Calculated properties

compound  symmetry  case  functional  remark  result  measured
Sc3CoAl3Sn2(10-10) surface  P-62m  12.0 Å film  HSE06  doubtful: it includes the strain energy of another functional's geometry  specific surface energy 1.14 J m⁻²  -
TiRh2  Pnma  -  PET-MAD-S 1.6 (machine-learned potential)  -  formation energy -0.79 eV atom⁻¹  -
Hf3ZrPd2  P4mm  -  r2SCAN  -  a-axis lattice constant 3.275 Å; unit-cell edge length c 10.84 Å  -
Mg5Sb  Cmmm  Sn substituting for Mg (site 2 of 3), 1 in 30  PBEsol  -  average DOS within approximately ±0.4 eV of the Fermi level 0.416 states/eV per atom  -
Ti5Ga2N3  R-3m  Hf dopant on a Ti site (site 1 of 3), 6.67% Hf  HSE06  -  average DOS within approximately ±0.4 eV of the Fermi level 0.346 states/eV per atom  -
NbCr2Se6  C2/m  -  r²SCAN+rVV10  -  formation energy -0.78 eV atom⁻¹  -
SrAuGa2Sn(100) surface  Imm2  4.4 Å film  r2SCAN  -  electron work function 3.94 eV  -
ordered In0.6Ga0.4N  Cm  neutral vacancy on the In sublattice (site 1 of 3), 30-atom cell  HSE12s  doubtful  calculated width of the largest electronic gap close to E_F 0.596 eV; calculated energy separation between the highest filled and lowest empty states 0.596 eV  -
Hf2TiSiGe  Pmc21  -  optB88-vdW  -  atomic volume 17.8 Å3/atom  -
Ca2PtO4  Pbam  -  PBEsol  doubtful  orientationally averaged effective hole mass (harmonic average) 1.991 m0  -
PtCu2(10-10) surface  P-3m1  11.6 Å film  HSE06  -  electron work function 4.83 eV  -
In3Al2As5  C2/m  neutral In vacancy (site 2 of 2), 30-atom cell, from the pure elements  PET-OMAD-S (machine-learned potential)  -  formation enthalpy 1.40 eV  -
Ruddlesden-Popper Sr3Fe2O6  -  Mn dopant on a Fe site, 1 in 8  PBEsol+DMFT  not the ground state  largest persistent d-electron local moment in the paramagnet 4.636 μ_B; maximum instantaneous local moment of a d shell 4.671 μ_B  -
1T-SiTe2  -  C dopant on a Si site, 1 in 9  MS-B86bl  doubtful: it includes the strain energy of another functional's geometry  substitution energy E_sub 3.60 eV  -
imiterite (Ag2HgS2)  P21/c  (010) slab, 7.9 Å film  mTASK  -  EA 3.49 eV  -
Sc2AsSe  P63/mmc  Bi dopant on a Sc site, 25% Bi  r2SCAN  -  a-axis lattice constant 3.830 Å; unit-cell edge length c 14.64 Å; average distance from the dopant site to its 6 nearest neighbors 3.350 Å; ΔV/V (per-atom volumes) 12.70 %  -
Hf3ZrC2N2(010) surface  C2/m  4.9 Å film  PBEsol  -  average DOS within approximately ±0.2 eV of the Fermi level 0.419 states/eV per atom  -
A15 Ta3Au  Pm-3n  Sc substituting for Ta, 16.7% Sc  OFR2  -  average DOS within approximately ±0.4 eV of the Fermi level 0.847 states/eV per atom  -
V7Ru  Im-3m  neutral Ru-on-V antisite (next to 2 Ru and 6 V), 32-atom cell, Ru-rich  PET-MAD-S 1.6 (machine-learned potential)  -  formation enthalpy -0.80 eV  -
HfTiGe4  C2/m  Zr substituting for Ti, 1 in 6  r2SCAN  -  a-axis lattice constant 9.668 Å; b 3.188 Å; unit-cell edge length c 7.187 Å; average distance from the dopant site to its 12 nearest neighbors 2.946 Å; ΔV/V (per-atom volumes) 1.268 %  -
ScRhCu4  F-43m  Lu dopant on a Sc site, 1 in 4  r²SCAN+SOC  -  average DOS within approximately ±0.4 eV of the Fermi level 0.588 states/eV per atom  -
CuS2  R-3m  (11-20) surface, 12.7 Å film  SOGGA  -  average DOS within approximately ±0.2 eV of the Fermi level 0.465 states/eV per atom  -
Mg8LaSb6(11-20) surface  R-3  8.1 Å film  r2SCAN  -  mean NN distance 2.846 Å; z_max − z_min of the slab's atomic positions 6.941 Å; min. internuclear distance 2.759 Å  -
MnCo2Sn  Fm-3m  -  PBEsol  -  average DOS within approximately ±0.4 eV of the Fermi level 0.443 states/eV per atom; spin polarisation near the Fermi level 48.95 %; max. atomic spin moment m_s 3.146 μ_B  ordered moment 3.6 μB (L2_1, for Mn)
CsCl-type ScRu  -  Zr dopant on a Sc site, 1 in 16  r2SCAN  -  a-axis lattice constant 3.203 Å; average distance from the dopant site to its 8 nearest neighbors 2.758 Å; ΔV/V (per-atom volumes) 0.343 %  -
LaPuBr6  P-3  -  BEEF-vdW  -  max. atomic spin moment m_s 5.052 μ_B  -
NbIr4Al5  P4/mmm  -  PET-OMat-S (machine-learned potential)  -  atomic volume 14.3 Å3/atom  -
SrZn3Ga  I4mm  neutral interstitial O atom, 25-atom cell, from the pure elements  MACE-MPA-0 (machine-learned potential)  -  formation enthalpy -3.14 eV  -
Zr2V3W  R-3m  neutral Zr vacancy, 24-atom cell  r²SCAN+D3(BJ)-ATM+SOC  -  average DOS within approximately ±0.4 eV of the Fermi level 1.329 states/eV per atom  -
Ca5Ag2Al  Fmmm  neutral Ag-on-Al antisite, 32-atom cell  AM05  -  average DOS within approximately ±0.4 eV of the Fermi level 0.695 states/eV per atom  -
Ir3RhCo4(11-20) surface  R3m  6.6 Å film  PBEsol  -  net spin moment 0.89 Bohr magnetons per atom  -
FeRh2S4  I41/amd  neutral interstitial C atom, 28-atom cell, from the pure elements  BLYP  doubtful: it includes the strain energy of another functional's geometry  formation enthalpy 2.96 eV  -